* tetragonal strontium osmium silicide SrOs2Si2 in I4/mmm, treated as non-magnetic: DFT-r2SCAN shear modulus 77 GPa, Young's modulus 183 GPa
* monoclinic Y2MgGeO6 in P2_1/c: an optimally tuned hybrid (PBE-based) tuned share of exact exchange at short range 27.9 %, spread of the Wannier function that it's tuned on 1.07 Å²
* tetragonal calcium nickel oxide CaNi2O4 in I4_1/a: r2SCAN+U largest atomic moment 0.99 μB, magnetisation 0.00 T, lead of parallel spins over the best other order -0.6 meV per magnetic atom
* tetragonal Li2MnOSe in I4/mmm: DFT-r2SCAN net moment 0.00 μB per atom